Formula & Space group & Case & Method & Remark & Result & expt. \\
\hline
epsilon-Cu3Sn & Pmmn, orthorhombic & (100) face, 8.5-Å-thick slab & DFT-PBE & doubtful: it includes the strain energy of another functional's geometry & surface energy 1.00 J/m² & - \\
CoFe2Ni & P4/mmm, tetragonal & (110) face, 6.0-Å-thick slab & BLYP & - & net magnetic moment 1.97 μB per atom & - \\
MgTe2Zn & R3m, rhombohedral & neutral Te_{Zn} center (site 2 of 2), 32-atom cell, μi = μi(pure element) & DFT-PBEsol & - & formation energy 2.33 eV & - \\
fcc cobalt & - & (110) face, 5.0-Å-thick slab & DFT-PBE & - & calculated band gap 0.00 eV & bulk Co (A1, Fm-3m): band gap = 0 eV (metallic, no gap) \\